DFT results

Within GGA-PBEsol, a (101)-oriented surface of tetragonal Mg5Pt3 in I4/mcm (7.0-Å-thick slab) is found to have a surface energy σ of 1.2 J/m^2.
Within HSE12s, the (110) surface of TiNi4Al5 in P4/mmm (6.0 Å film) is found to have an electronic density of states near the Fermi level (within about 0.2 eV) of 0.434 states/eV per atom.
Within r²SCAN, a (10-10)-oriented surface of rhombohedral SrAu6Si in R-3m (7.7-Å-thick slab) is found to have a calculated E_gap of 0.0 eV.
Within HSE, Hf3Se in Cmcm is found to have an electronic density of states near the Fermi level (within about 0.4 eV) of 0.463 states/eV per atom.
Within GGA-PBEsol, a neutral cadmium vacancy (site 4 of 5) in monoclinic Pb3Cd5S6Te2 in Cm (32-atom cell, chemical potentials of the pure elements) is found to have an E_form of 1.4 eV.
Within r²SCAN, lithium at the cerium position in tetragonal CeFe2P2 in I4/mmm (site fraction 1/5) is found to have a unit-cell parameter a of 3.781 Å, a c lattice constant of 10.07 Å, an average bond length at the dopant site (16 nearest neighbors) of 3.084 Å and a change in average atomic volume of -1.918 %.
Within HSE06+D3, CdI2-type SiS2 in P-3m1 is found to have a calculated E_gap of 2.3 eV.
Within GGA-PBEsol, lithium at the palladium position (next to 4 Hf and 8 Pd) in tetragonal HfMnPd6 in P4/mmm (site fraction 1/24) is found to have an energy of substitution of 0.4 eV.
Within LDA, a (100)-oriented surface of tetragonal Sr2MnO3Cl in P4/nmm (5.8-Å-thick slab) is found to have a magnetization M of 0.6 μ_B/atom.
orthorhombic LaYbSe2S in Cmc21 was studied in GGA-PBEsol, where its electron band mass equals 0.54 m0.
Within GGA-PBEsol, germanium at the nickel position in trirutile-type NiTa2O6 (site fraction 1/4) (remark: doubtful: the moment doesn't fit the electron count, so bands are partly filled on this k-mesh) is found to have a net spin magnetisation per cell of 4.462 μB and a maximum site-projected spin moment of 1.384 μB.
Titanium at the gold position in A15 V3Au (site fraction 1/8) was studied in r²SCAN, where its electronic density of states near the Fermi level (within about 0.4 eV) equals 1.225 states/eV per atom.
Within r2SCAN+D3(BJ), a (110)-oriented surface of tetragonal Mg2ZrTi in P4mm (8.4-Å-thick slab) is found to have a calculated E_gap of 0.0 eV.
A neutral Cu-on-Mn antisite in Mn2CuGe in P4/mmm (32-atom cell) was studied in r²SCAN, where its average outward movement of the atoms coordinating the defect site equals -0.018 Å and its maximum change in position of a host atom equals 0.060 Å.
A (001)-oriented surface of monoclinic BeP2 in C2/c (3.7-Å-thick slab) was studied in HISS (remark: doubtful: the gap is so narrow that the bands may be crossed or inverted), where its calculated E_gap equals 0.1 eV.
Within GGA-PBEsol, tetragonal Ti8HfVGe6 in I-42m is found to have a mean atomic volume of 16 Å³/atom.
Within GGA-PBEsol, Sc6O3N2 in C2/m is found to have a longitudinal sound velocity vl (polycrystalline) of 8.577 km s⁻¹, a vt (polycrystal) of 5.117 km s⁻¹ and a Debye temperature derived from elastic moduli of 736.5 K.
rhombohedral CaIn2SnO6 in R3 was studied in DD-r2SCANH, where its calculated widest DOS gap near the Fermi level EF equals 4.245 eV and its calculated energy of the lowest unoccupied state relative to the highest occupied state equals 4.245 eV.
A (100)-oriented surface of tetragonal Sr2As in I4/mmm (7.1-Å-thick slab) was studied in BEEF-vdW (remark: doubtful: it includes the strain energy of another functional's geometry), where its surface energy σ equals 0.5 J/m^2.
The (001) surface of Fe2Al in I41/amd (16.7 Å film) was studied in GAM, where its electron work function equals 4.4 eV.
A (110)-oriented surface of cubic GdCu in Pm-3m (9.7-Å-thick slab) was studied in HSE, where its electronic density of states near the Fermi level (within about 0.2 eV) equals 0.635 states/eV per atom, its spin polarization near the Fermi level equals 7.23 % and its maximum site-projected spin moment equals 7.241 μB.
tetragonal MgSc5Ni4 in P4/mmm was studied in LDA, where its electronic density of states near the Fermi level (within about 0.2 eV) equals 0.753 states/eV per atom.
Within HSE, orthorhombic CaCu2GaGe in Imm2 is found to have a calculated E_gap of 0.0 eV.
monoclinic In2Ga3PSb4 in Cm was studied in SCAN+rVV10, where its calculated energy of the lowest unoccupied state relative to the highest occupied state equals 0.000 eV.